First-principles data

crystal	case	method	remark	result
a-InGaZnO$_4$ obtained at a quenching rate of 270 K ps⁻¹	O atom (bonded to 1 In, 2 Ga and 1 Zn; 3.96 Å from the defect) at interstitial H (charge +1; as a hydroxyl; nearest metals Ga at 2.4 Å, In at 2.6 Å, In at 2.8 Å, Zn at 2.9 Å and Ga at 3.1 Å)	r²SCAN	such values missed their lab check; a learned potential made the glass	¹⁷O NMR quadrupolar coupling parameter C_Q -3.00 MHz; quadrupolar asymmetry 0.58
formation of NH$_2$* and OH* from NH$_3$* and O* on the Si-terminated (011) facet of PtSi (unit cell with b < a < c)	-	r²SCAN+rVV10//rev-vdW-DF2	the same calculation in rev-vdW-DF2 missed its lab check; the surface itself rearranges; no saddle, as the path falls straight to the products; the top lies below the separated reactants or products	top of the proposed energy profile, referenced to the individually adsorbed reactants -0.29 eV
the product complex of the gas-phase ligand exchange MoBr4 + AlH(CH3)2 → MoHBr3 + Al(CH3)2Br	triplet	ωB97X-D3(BJ)	-	distance between the Mo and Br atoms whose bond is broken in the reaction 2.63 Å; MBO of the Mo–Br bond that breaks in the reaction 0.60; distance between the Al and H atoms whose bond is broken in the reaction 4.19 Å; MBO of the Al–H bond that breaks in the reaction 0.00; Mo–H distance (bond formed in the reaction) 1.65 Å; bond order (Mayer) of the Mo–H bond formed on going from reactants to products 0.97
an isolated pair of neutral C and Lu atoms	lowest electronic state found, head-on collision, by centre-of-mass energy	scalar-relativistic CCSD(T)	not checked against measurements	minimum interatomic separation R$_{min}$ in a collision at 1 eV 1.490 Å; minimum interatomic separation R$_{min}$ in a collision at 3 eV 1.410 Å; minimum interatomic separation R$_{min}$ in a collision at 30 eV 1.050 Å; minimum interatomic separation R$_{min}$ in a collision at 100 eV 0.832 Å; minimum interatomic separation R$_{min}$ in a collision at 300 eV 0.633 Å; minimum interatomic separation R$_{min}$ in a collision at 1000 eV 0.4333 Å
dissociation of Al(CH$_3$)$_3$* into Al(CH$_3$)$_2$* and CH$_3$* on the Ru(0001) surface precovered with CH$_3$ at 5.9 nm⁻²	1.02 nm² cell	harmonic transition-state theory on rev-vdW-DF2	this method missed its lab check on clean surfaces' barriers; the layer rearranges into a higher form than its reference, and a lower one may exist; may be too fast, as any rise to the separated fragments isn't counted	log10 k$_f$(200 °C) in s⁻¹ 10.6; log10 k$_f$(300 °C) in s⁻¹ 11.1; log10 k$_f$(400 °C) in s⁻¹ 11.5; log10 of the reactive uptake coefficient at 300 °C, excluding site blocking by the layer 0.0
tetragonal-phase (P4mm) KNbO$_3$(001) with SrO-terminated SrMoO$_3$(001) top and bottom contacts shorted together	17 cation planes thick, ending in NbO2, cubic perovskite SrMoO3 strained to fit the film, abrupt single-domain model, at the interface that the polarization points toward	r²SCAN+rVV10	not checked against measurements	Nb(film)–O(electrode) contacts per unit interface area 6.3 per nm²; smallest interatomic separation between film-side Nb and electrode-side O 2.07 Å; average length of interfacial contacts between Nb atoms of the film and O atoms of the electrode 2.07 Å; O(film)–Sr(electrode) contacts per unit interface area 25.4 per nm²; smallest interatomic separation between film-side O and electrode-side Sr 2.71 Å; average length of interfacial contacts between O atoms of the film and Sr atoms of the electrode 2.71 Å
elementary step *Rh(hfac)(CO)$_2$ → *Rh(CO)$_2$ + *hfac over Rh(111)	hfac: hexafluoroacetylacetonate	rev-vdW-DF2	-	Rh-O bond length in the transition state (breaking bond) 2.37 Å; rigid-slab imaginary frequency at the first-order saddle point, given as a positive number 34 cm^-1; q$_{Bader}$(ads) at the TS -1.22 e; zero-point vibrational energy correction to the forward reaction barrier -0.04 eV
attack of OH⁻ on Si(OH)$_3$-OHf(OH)$_3$ (a cluster representing hafnium silicate) that breaks the Si–O bond in water	3 further explicit waters, etchant at 1 mol/L, associative path	r²SCAN-D4/SMD//B3LYP-D4	this method missed its lab check; in ωB97M-V/SMD it lies below a neighboring minimum, so is no barrier from that side; includes the metal's uptake of water; the metal may hold too few waters; forms with a further bridge, which can be much lower, were left out	G$_{rel}$ of the 2nd TS (H transfer, 25 °C, reference: reactants at infinite separation) -21.7 kJ mol⁻¹